Calculated properties

Calculations on an O atom (bonded to 1 In and 3 Zn; 3.22 Å from the defect) at an O vacancy holding one H (charge -1; as H on metal; the missing O was bonded to 2 In, 1 Ga and 1 Zn; nearest metals Zn at 1.6 Å, Ga at 2.2 Å, In at 2.4 Å, Ga at 3.1 Å and In at 3.3 Å) in amorphous InGaZnO4 with HSE06 on r²SCAN geometries (remark: such values missed their lab check; a learned potential made the glass; metals trap two of the electrons, and in HSE06 such forms are almost never as stable as charge +1) yield a nuclear quadrupole coupling constant C_Q of ¹⁷O of 3.10 MHz. Calculations on a C atom (in C5H5Mg; bonded to H, 2 C and Mg; one of 5 alike) of the adsorbed product of the step O-H* + MgCp2 → O-Mg(C5H5)* + CpH on α-cristobalite SiO₂(101) surface with 4.9 single silanol groups per nm² (surface concentration Γ = 0.61 nm⁻²) with HSE06 ΔSCF on r²SCAN+rVV10 geometries (remark: not checked against measurements; the product may have lower forms) yield a C 1s BE shift from Cp2Mg vapor (reference atom: C bonded to H, 2 C and Mg) of -0.37 eV. Calculations on wurtzite-type ZnO with magnesium on 25% of the cation sites, segregated to every second (0001) plane (stress: 0, cell: Zn₃₆Mg₁₂O₄₈, polarization switching: homogeneous, path: via layered hexagonal) with HSE06 on r²SCAN+rVV10 geometries yield a calculated bandgap energy (at the transition state) of 3.1 eV. Calculations on bond scission in cyclo[C(C(C)(CH₃))CHCHC(CH₂)CHCH]* that forms cyclo[C(C(C)(CH₃))CHCC(CH₂)CHCH]* and an adatom of H on Ru(0001) with RPBE//rev-vdW-DF2 (remark: not checked against measurements) yield a reaction energy at infinite separation of the adsorbed species of 0.42 eV. Calculations on gaseous HfF2(NH3) (name: amminedifluorohafnium) with binary-encounter-Bethe (BEB) theory on Hartree-Fock orbitals with an ωB97M-V threshold (remark: not checked against measurements; Hartree-Fock's electronic state may differ from DFT's; the spin-orbit correction may lower a closed shell slightly too much) yield a total electron ionization cross section at 50 eV of 9.09 Å², a total electron ionization cross section at 70 eV of 9.61 Å², a total electron ionization cross section at 100 eV of 9.49 Å², a total electron ionization cross section at 200 eV of 7.85 Å², a total electron ionization cross section at 500 eV of 4.83 Å² and a total electron ionization cross section at 1000 eV of 3.00 Å². With r²SCAN ΔSCF on r²SCAN+rVV10 geometries, we obtain for an O atom (in C6H15O3Si; bonded to C and Si, and to W of the surface; one of 2 alike) of reacted Si(OEt)4 (split into C6H15O3Si (on W) and C2H5O (on W)) on clean W(110) surface (surface concentration Γ = 0.88 nm⁻²) (remark: its lab check passed, but had no case like this; other products may be lower) a binding energy of the O 1s photoemission line (zero at the Fermi level, calibrated using one measured line) of 532.21 eV. With HSE06 hybrid DFT, we obtain for a sulfur substitutional on nitrogen (S_N) in beta-Si₃N₄ (space group P6₃/m) (at the N site with 3 Si neighbors (average distance 1.73 Å), spin moment 1 μB in the 0 charge state and 0 μB in the -1 charge state) (remark: one charge is never the lowest (negative U)) a mass-weighted lattice relaxation ΔQ between the 0 and -1 charge states of 2.22 amu^½ Å and a max. atomic displacement, 0/-1 of 0.38 Å. Calculations on dissociative ionization of gas-phase PbH₂ by electron impact to give PbH⁺ + H + 2e⁻ with PBE0-D3(BJ)//ωB97X-D3(BJ) (remark: not checked against measurements) yield a thermochemical onset at 0 K of 9.40 eV.